{"compound": "Sr4PbSe5", "space_group": "I4/m", "method": "DFT (r2SCAN)", "mass per unit volume [g/cm^3]": 5.164, "mean nearest-neighbour distance [Å]": 3.120, "lattice constant a [Å]": 9.901, "lattice parameter c [Å]": 6.249, "average Se-site bond length (6 nearest neighbors) [Å]": 3.129}
{"compound": "Cu5Ru", "space_group": "No. 65", "method": "DFT (r2SCAN)", "mass per unit volume [g/cm^3]": 9.730, "mean nearest-neighbour distance [Å]": 2.525, "lattice constant a [Å]": 3.681, "b-axis length [Å]": 10.63, "lattice parameter c [Å]": 3.652, "average Cu-site bond length (12 nearest neighbors) [Å]": 2.562}
{"compound": "Zn2Hg2S3Se", "space_group": "No. 160", "method": "DFT (r2SCAN)", "mass per unit volume [g/cm^3]": 6.249, "mean nearest-neighbour distance [Å]": 2.438, "lattice constant a [Å]": 4.032, "lattice parameter c [Å]": 40.04, "average Hg-site bond length (4 nearest neighbors) [Å]": 2.539}
{"compound": "Al2SrTe2Se2", "space_group": "No. 30", "method": "DFT (PBEsol)", "mass per unit volume [g/cm^3]": 4.541, "mean nearest-neighbour distance [Å]": 2.597, "lattice constant a [Å]": 6.392, "b-axis length [Å]": 7.997, "lattice parameter c [Å]": 7.936, "mean interatomic distance between tellurium and its 2 nearest neighbouring atoms [Å]": 2.624}